First-principles data

PdCoIr2Si2 (space group No. 156) (-1% equibiaxial strain in (0001)) was studied in optB88-vdW, where its theoretical band gap equals 0.0 eV. SrPb2Sb2 (space group R-3m) was studied in mBEEF, where its formation enthalpy equals -0.5 eV per atom. K3AsS4 (space group No. 121) was studied in r2SCAN meta-GGA (remark: doubtful), where its electron band mass equals 0.80 m_e. H8N2ClF (space group No. 216) (at 7.5 gigapascals) was studied in HSE06+BSE, where its electron–hole binding energy of the lowest direct excitonic state equals 0.878 eV, its optical gap (lowest bright exciton) equals 7.267 eV and its index of refraction n at a wavelength of 589 nm accounting for electron-hole attraction equals 1.726.